First-principles data

Σ3 asymmetric tilt GB in fcc Ir, (552) plane of one grain facing (112) of the other, tilt axis [1-10]; PBEsol (remark: not checked against measurements); work of separation of the interface: 5.52 J/m²
the Σ13 (431)[-111] symmetric tilt grain boundary in rock-salt MgO; PBEsol (remark: not checked against measurements); work of separation of the interface: 1.75 J/m²
symmetric Σ17 (334) [1-10] tilt boundary in body-centered cubic tungsten; RPBE (remark: not checked against measurements); work of separation of the interface: 4.46 J/m²
the Σ73 (11 -3 4)[11-2] symmetric tilt grain boundary in bcc Mo; r²SCAN (remark: not checked against measurements); work of separation of the interface: 4.52 J/m²
[010](104) symmetric tilt grain boundary in C11b-type MoSi2; r²SCAN (remark: not checked against measurements; the cut leaves faces that lie above the crystal's plain ones); work of separation of the interface: 3.74 J/m²
Σ51 (772)[1-10] symmetric tilt grain boundary in bcc Ta; r²SCAN (remark: not checked against measurements; may depend on the cell's size); work of separation of the interface: 4.27 J/m²
(22-47)[1-100] symmetric tilt grain boundary in hcp Ru; r²SCAN (remark: not checked against measurements); work of separation of the interface: 4.92 J/m²
the (1 1 10)[1-10] symmetric tilt grain boundary in C11b WSi2; RPBE (remark: not checked against measurements); work of separation of the interface: 2.66 J/m²
Rh-Rh contact between fcc (111) faces with interfacial Si at 12.4 at/nm², listed from the bottom up, close-packed rows parallel, the two leads twinned; RPBE (remark: the same calculation in r2SCAN missed its lab check; an idealized interface; a lower structure may exist); work of separation along the weakest cleavage plane: 2.88 J/m²
Σ39 (752)[-111] symmetric tilt grain boundary in fcc Al; RPBE (remark: not checked against measurements; the work of separation may be too high); work of separation of the interface: 1.31 J/m²
CsCl-type RuAl(110)–Cl–CsCl-type RuAl(110) junction with 3.2 Cl atoms per nm², lower layer first, close-packed rows parallel; PBEsol (remark: the same calculation in r2SCAN missed its lab check; an idealized interface); work of separation along the weakest cleavage plane: 3.26 J/m²
the Σ7 (321)[-111] symmetric tilt grain boundary in rock-salt TaC; r²SCAN (remark: not checked against measurements); work of separation of the interface: 3.94 J/m²
Σ17 (410)[001] symmetric tilt grain boundary in fluorite NiSi2; r²SCAN (remark: not checked against measurements; a lower structure may exist); work of separation of the interface: 1.93 J/m²
Σ3 (111)[1-10] symmetric tilt grain boundary in diamond-cubic Si; HSE06 (remark: not checked against measurements); work of separation of the interface: 3.18 J/m²
Σ9 (111)/(-1-15)[1-10] asymmetric tilt grain boundary in CsCl-type IrAl; PBEsol (remark: not checked against measurements); work of separation of the interface: 3.67 J/m²
Σ3 (55-7)/(-1-13)[1-10] asymmetric tilt GB in B1-TiN; RPBE (remark: not checked against measurements); work of separation of the interface: 2.38 J/m²
(101) twin interface in NiSi (MnP type); r²SCAN (remark: not checked against measurements; a lower structure may exist); work of separation of the interface: 3.50 J/m²
(33-64) twin interface in TaN (WC type); RPBE (remark: not checked against measurements; a lower structure may exist; the cut leaves faces that lie above the crystal's plain ones); work of separation of the interface: 3.39 J/m²
Σ11(113)[1-10] symmetric tilt GB in fcc Ag; PBEsol (remark: not checked against measurements); work of separation of the interface: 2.14 J/m²
the Σ33 (441)[1-10] symmetric tilt grain boundary in CsCl-type RhAl; r²SCAN (remark: not checked against measurements); work of separation of the interface: 2.86 J/m²
the Σ51 (551)[1-10] symmetric tilt grain boundary in CsCl-type NiAl; r²SCAN (remark: not checked against measurements; the cut leaves faces that lie above the crystal's plain ones; may depend on the cell's size); work of separation of the interface: 2.79 J/m²
Σ83 [1-10]/(119) STGB of an fcc gold bicrystal; PBEsol (remark: not checked against measurements; a lower structure may exist; the work of separation may be too high; may not be converged; may depend on the cell's size); work of separation of the interface: 2.05 J/m²
the Σ49 (853)[-111] symmetric tilt grain boundary in fcc Cu; r²SCAN (remark: not checked against measurements); work of separation of the interface: 2.74 J/m²
Σ9 (221)[1-10] symmetric tilt grain boundary in L12 Al3Sc; RPBE (remark: not checked against measurements); work of separation of the interface: 1.73 J/m²
(310) twin boundary of monoclinic HfO2; r²SCAN (remark: not checked against measurements; a lower structure may exist); work of separation of the interface: 2.76 J/m²
Σ11 (77-1)/(-5-57)[1-10] asymmetric tilt grain boundary in diamond-cubic C; HSE06 (remark: not checked against measurements; a lower structure may exist); work of separation of the interface: 7.46 J/m²
(40-43) twin interface in MoP (WC type); RPBE (remark: not checked against measurements); work of separation of the interface: 2.11 J/m²
Σ5 (310)[001] symmetric tilt grain boundary in bcc Fe; PBEsol (remark: not checked against measurements); work of separation of the interface: 4.36 J/m²